PBE+D3(BJ) run on WSSe, isolated sheet, two monolayers stacked with a 180° twist, sulfur above tungsten finished: lattice parameter a = 3.216 angstrom, mean nearest-neighbour (NN) spacing = 2.454 angstrom, separation of the outermost nuclei along the surface normal = 9.510 angstrom, distance between the centres of the two layers = 6.247 angstrom
r²SCAN run on In2PAs (P-4m2, no. 115) finished: lattice parameter a = 4.249 angstrom, lattice parameter c = 6.001 angstrom, density = 5.142 g/cm³, mean nearest-neighbour (NN) spacing = 2.588 angstrom, average nearest-neighbor distance around In (CN = 4) = 2.601 angstrom